Computed values

compound & symmetry & method & volume [Å³/atom] \\
\hline
In$_2$Al$_5$GaTe$_4$S$_4$ & Cm, No. 8 & HSE06+D3 & 27.3 \\
CsRbK$_4$Br$_6$ & C2/m, No. 12 & LDA & 34.3 \\
TiHf$_8$ & P6/mmm, No. 191 & PET-OMAD-S (machine-learned potential) & 21.0 \\
Cd2ZnHg3S5Te & P1 & Stillinger-Weber (force field) & 25.4 \\
MoCoGa & F-43m, No. 216 & r²SCAN+rVV10 & 14.4 \\
IrCoGeO$_6$ & P-31m, No. 162 & MACE-MPA-0 (machine-learned potential) & 10.0 \\
HfZr$_2$TiS$_4$O$_4$ & C2, No. 5 & PBEsol & 17.4 \\
YSc$_2$Hf$_3$N$_6$ & C2/m, No. 12 & PET-OMAD-S (machine-learned potential) & 11.7 \\
CoNiAuAgSn$_4$ & Cm, No. 8 & MACE-MPA-0 (machine-learned potential) & 20.2 \\
La2Y2BiSb & Imma & HSE06 & 31.8 \\
PdAgSn$_4$ & P4/mmm, No. 123 & PET-MAD-S 1.6 (machine-learned potential) & 24.3 \\
Mg2IrSi2 & P4/mbm & r²SCAN & 16.1 \\
alpha-NaN$_3$ & - & PBEsol & 14.4 \\
ScInCrF$_6$ & C2, No. 5 & HSE06 & 18.5 \\
Ta$_5$Nb$_3$Co & Imm2, No. 44 & PBEsol & 16.7 \\
Zn$_{12}$SbAs$_7$O$_{24}$ & P1, No. 1 & SevenNet-0+D3(BJ) (machine-learned potential) & 15.2 \\